gas-phase dissociative electron attachment e⁻ + SiMe2(OtBu) → SiMe(OtBu)⁻ + CH3 by ωB97M-V//ωB97X-D3(BJ) (remark: not checked against measurements) => thermochemical onset at 0 K 2.13 eV
gas-phase ion-pair formation e⁻ + SiH2Me2 → SiH2Me⁺ + CH3⁻ + e⁻ by r²SCAN-D4//ωB97X-D3(BJ) (remark: not checked against measurements) => thermochemical onset at 0 K 11.16 eV
gas-phase dissociative electron attachment e⁻ + CMe2 → CMe⁻ + CH3 by ωB97M-V//ωB97X-D3(BJ) (remark: not checked against measurements; a ground state's spin is unsure) => thermochemical onset at 0 K 3.12 eV
dissociative attachment process e + GaHBr₂ → Br + GaHBr⁻ in the gas phase by CCSD(T)//ωB97X-D3(BJ) (remark: not checked against measurements) => thermochemical onset at 0 K 1.64 eV
gas-phase dissociative ionization e⁻ + ZnMe2(NMe3) → ZnMe2⁺ + NMe3 + 2 e⁻ by ωB97M-V//ωB97X-D3(BJ) (remark: not checked against measurements) => thermochemical onset at 0 K 9.43 eV
ion-pair production in the gas phase (e + NbI₂ → NbI⁺ + I⁻ + e) by B2GP-PLYP-D3(BJ)//ωB97X-D3(BJ) (remark: not checked against measurements) => thermochemical onset at 0 K 7.67 eV
the gas-phase dissociative ionization e⁻ + BMe2(OH) → BMe2 + OH⁺ + 2 e⁻ by r²SCAN-D4//ωB97X-D3(BJ) (remark: not checked against measurements) => thermochemical onset at 0 K 19.11 eV
electron ionization of gaseous AlF₃(C₂H₄) with neutral loss of AlF₃ to leave C₂H₄⁺ and 2 free electrons by CCSD(T)//ωB97X-D3(BJ) (remark: not checked against measurements) => thermochemical onset at 0 K 11.12 eV
PtCl₂⁺ + O + 2e⁻ channel in electron ionization of gaseous PtOCl₂ by B2GP-PLYP-D3(BJ)//ωB97X-D3(BJ) (remark: not checked against measurements; a ground state's spin is unsure) => thermochemical onset at 0 K 12.99 eV
THF-loss channel leading to GaH₃⁻ in gas-phase DEA to GaH₃·THF, thf: tetrahydrofuran by ωB97M-V//ωB97X-D3(BJ) (remark: not checked against measurements) => thermochemical onset at 0 K 0.46 eV
dissociative ionization of gaseous MoF₆ into MoF₅ + F⁺ + 2 e⁻ by electron impact by PBE0-D3(BJ)//ωB97X-D3(BJ) (remark: not checked against measurements) => thermochemical onset at 0 K 21.03 eV
dissociative electron attachment to gas-phase SiHClBr₂ yielding Br⁻ and SiHClBr by ωB97M-V//ωB97X-D3(BJ) (remark: not checked against measurements) => thermochemical onset at 0 K 0.68 eV